When a Ga atom (with a share of the trapped electrons; neighbours O at 1.87, 1.92 and 1.93 Å; nearest metal Zn at 2.34 Å; 3.14 Å from the defect) at interstitial H (charge -1; as a hydroxyl; nearest metals In at 2.5 Å, Ga at 2.6 Å, In at 2.8 Å, In at 2.8 Å and Zn at 2.9 Å) in amorphous InGaZnO4 of low density (5.53 g/cm³) is calculated with r2SCAN ΔSCF (remark: not checked against measurements; a learned potential made the glass; it may ionize in a larger cell; metals trap two of the electrons, and in HSE06 such forms are almost never as stable as charge +1; without the cell's charged background, about 0.2 eV higher per unit of positive charge), the core-level Ga 2p binding-energy shift (relative to its element's mean in the defect-free film) is -0.74 eV.